DFT results

BiInO3 (C2/c), (111) surface, ending in half a plane of O over Bi, from the bulk band edges
functional: r2SCAN
valence band maximum below the vacuum level: 5.98 eV

RbCr3S5 (C2/m), (001) surface, ending in half a plane of Cr over S, from the bulk band edges
functional: r2SCAN
valence band maximum below the vacuum level: 4.47 eV

(011)-oriented CuMnCrO4 surface (Imma, no. 74), Mn termination above Cu, from the bulk band edges
functional: r2SCAN
valence band maximum below the vacuum level: 2.75 eV

(10-1)-oriented Ba2InSn surface (P2_1/m, no. 11), 2 Ba termination above InSn, from the bulk band edges
functional: HSE06
valence band maximum below the vacuum level: 2.30 eV

Ba2Mg2P3 (C2/m), (001) surface, ending in P over Ba, from the bulk band edges
functional: HSE06
valence band maximum below the vacuum level: 3.15 eV

(001)-oriented Li2O surface (Pnma, no. 62), Li termination above O, from the bulk band edges
functional: HSE06
valence band maximum below the vacuum level: 4.55 eV

(11-20)-oriented wurtzite GaSb surface, GaSb termination above GaSb, from the bulk band edges
functional: HSE06
valence band maximum below the vacuum level: 4.60 eV
experiment: GaSb (F-43m): ionisation energy = 4.8 eV (photoemission threshold)

(110)-oriented half-Heusler TiNiSn surface, TiNiSn termination above TiNiSn, from the bulk band edges
functional: HSE06
valence band maximum below the vacuum level: 4.74 eV

(011)-oriented CuInTeS surface (I2_12_12_1, no. 24), Te termination above In, from the bulk band edges
functional: HSE06
valence band maximum below the vacuum level: 5.16 eV

(112)-oriented InPS4 surface (I-4, no. 82), S termination above 2 S, from the bulk band edges
functional: r2SCAN
valence band maximum below the vacuum level: 7.27 eV

(001)-oriented LaV3O9 surface (P2_1/m, no. 11), 2 O termination above VO, from the bulk band edges
functional: r2SCAN
valence band maximum below the vacuum level: 7.88 eV

(010)-oriented SrGa2S4 surface (Fddd, no. 70), S termination above Ga, from the bulk band edges
functional: r2SCAN
valence band maximum below the vacuum level: 6.94 eV